PBEsol ΔSCF on r²SCAN+rVV10 geometries predicts that a surface Zn atom (bonded to 2 O and 2 F, and to Cl of the adsorbate; 2.6 Å below the adsorbate-free surface's top heavy atom) beside intact adsorbed MoO2Cl2 on fluorinated wurtzite ZnO(10-10), with 11.9 F per nm² (coverage 0.75 per nm²) (remark: its lab check passed, but had no case like this; the surface is metastable, as it has a lower form; partly dissociated, with a bond stretched by over 18%; at best metastable, as a reacted form is lower; a bond of the surface opens) has a Zn 2p3/2 chemical shift referenced to the substrate's own Zn 2p3/2 line of 0.47 eV.